Computed values

Task: estimate the transition-state theory on optB88-vdW//r2SCAN+rVV10 result for TiI4 adsorbed on a full inhibitor layer of butanethiol (bound by BuSH → C4H9S* + ½ H2; 6.1 per nm²) on clean Cu(111) (supercell area of 1.48 nm²) (remark: not checked against measurements; with estimated vibrations).
Answer: log10 of the rate coefficient for molecular desorption in s⁻¹ at 250 °C 11.5 and log10 of the rate coefficient for molecular desorption in s⁻¹ at 400 °C 12.8

Task: estimate the transition-state theory on r2SCAN+rVV10 result for MoO2Cl2 adsorbed on a full inhibitor layer of (dimethylamino)dimethyl(octyl)silane (bound by SiMe2(nOct)(NMe2) + H* → SiC10H23* + C2H7N; 2.8 per nm²), less one molecule per cell, on amorphous SiO2 surface bearing 4.1 OH groups per nm² (supercell area of 1.45 nm²) (remark: not checked against measurements; one patch of a glass that a learned potential made; the reference layer relaxed to a lower form; the slab has a lower form; with estimated vibrations).
Answer: log10 of the rate coefficient for molecular desorption in s⁻¹ at 250 °C 12.3

Q: What does transition-state theory on r2SCAN+rVV10 give for bis(ethylcyclopentadienyl)ruthenium adsorbed on a full inhibitor layer of butanoic acid (bound by nPrCOOH → C4H7O2* + ½ H2; 5.6 per nm²) on clean TiN(100) (supercell area of 1.78 nm²) (remark: not checked against measurements; with estimated vibrations)?
A: The log10 of the rate coefficient for molecular desorption in s⁻¹ at 150 °C is 12.2.

Q: What does transition-state theory on HSE06-D3(BJ)//r2SCAN+rVV10 give for tetrakis(dimethylamido)hafnium adsorbed on a full inhibitor layer of (dimethylamino)trimethylsilane (bound by SiMe3(NMe2) + H* → SiC3H9* + C2H7N; 3.1 per nm²), less one molecule per cell, on monoclinic HfO2(-111) hydroxylated to 2.3 OH/nm² at terminal sites and 2.3 OH/nm² at bridging sites (supercell area of 1.31 nm²) (remark: not checked against measurements; the reference layer relaxed to a lower form; with estimated vibrations)?
A: The log10 of the rate coefficient for molecular desorption in s⁻¹ at 150 °C is 10.4 and the log10 of the rate coefficient for molecular desorption in s⁻¹ at 250 °C is 12.1.